a free-standing (010) film of 10 cation layers cut from θ (C2/m) Al2O3, indexed on a 11.8 × 2.9 × 5.6 Å cell, bare; one-shot HSE06 on r²SCAN+rVV10 orbitals and geometries (remark: not checked against measurements; the k-mesh can miss a band edge); electron affinity (from the bulk band edge, mean of both faces): 2.77 eV